amorphous-phase InGaZnO4, O atom (bonded to 1 In, 1 Ga and 2 Zn; 3.55 Å from the defect) at an O vacancy (charge +2; the missing O was bonded to 1 In and 3 Zn; nearest metals Zn at 2.2 Å, In at 2.2 Å, Zn at 2.4 Å, Zn at 2.5 Å and Zn at 3.3 Å) / r2SCAN (remark: not checked against measurements; a learned potential made the glass; without the cell's charged background, about 0.2 eV higher per unit of positive charge; with the core hole its sign may differ) / initial-state chemical shift of the O 1s binding energy from its mean in the defect-free film 0.78 eV / O 1s binding energy shift without final-state effects, relative to the same atom in the absence of the defect 0.24 eV